Relaxed structures from a DFT study of the gas-phase silylation Mo(CH2CHCH2)Cp(CO)2 + SiHCl3 → Mo(SiCl3)Cp(CO)2 + CH3CHCH2

They can include metastable forms and fragments. Learned potentials proposed many of the starting structures.

The products' complex (10 C, 3 Cl, 11 H, 1 Mo, 2 O and 1 Si atoms, singlet), relaxed in ωB97X-D3(BJ):
28
pbc="F F F"
Mo -0.003 -0.442 -0.364
C 1.903 2.138 0.3
H 1.668 1.91 1.35
H 2.094 3.222 0.229
C 0.758 1.777 -0.619
H 0.926 2.038 -1.669
C -0.583 1.794 -0.199
H -1.327 2.184 -0.896
H -0.805 1.998 0.851
C 0.12 -0.458 1.992
H 0.002 0.442 2.593
C 1.338 -0.964 1.465
H 2.329 -0.537 1.606
C 1.035 -2.166 0.746
H 1.754 -2.807 0.237
C -0.364 -2.391 0.833
H -0.917 -3.217 0.389
C -0.935 -1.33 1.596
H -1.984 -1.232 1.871
C -0.582 -1.317 -2.011
O -0.847 -1.905 -2.965
C 1.503 -0.255 -1.625
O 2.401 -0.198 -2.341
Cl -2.964 0.939 -2.511
Si -2.411 -0.022 -0.77
H 2.835 1.621 0.027
Cl -3.463 0.985 0.717
Cl -3.481 -1.806 -0.831
